When a two-layer MoSSe stack with atomic planes Se, Mo, S, S, Mo, Se from bottom to top, in the intermediate stacking halfway between AbA BcB and AbA CaC (vertical pressure Pz = 2 GPa, site labels in bottom-up order, uppercase anions) is calculated with r²SCAN+rVV10 (remark: not checked against measurements), the energy (enthalpy) relative to AbA BcB stacking is 27.50 meV per unit cell and the interlayer spacing between the facing atomic planes is 2.962 Å.

We ran HSE06-D3(BJ) on r²SCAN+rVV10 geometries on a WSSe homobilayer stacked AbA AbA, atomic sequence S-W-Se-Se-W-S from the bottom (vertical pressure Pz = 8 GPa, site labels in bottom-up order, uppercase anions) (remark: not checked against measurements; sensitive to the layer spacing, which this method didn't relax) and found that its energy (enthalpy) relative to AbA BcB stacking is 394.33 meV per unit cell.